DFT results

formula; symmetry; system; theory; mean distance to the nearest neighbour [Å]; distance between the film's outermost nuclei [Å]; shortest distance between two atoms [Å]
CsIrS2(11-20); #194; 9.4 Å film; r²SCAN; 2.585; 9.159; 2.249
Au2Mg3Pt(1 0 1); #123; 9.1 Å film; r²SCAN; 2.706; 7.921; 2.615
Al5BaZn2(1 0 0); #71; 8.5 Å film; r²SCAN; 2.676; 6.896; 2.527
Co9Ta2W(0001); #164; 18.6 Å film; GGA-PBEsol; 2.483; 16.44; 2.422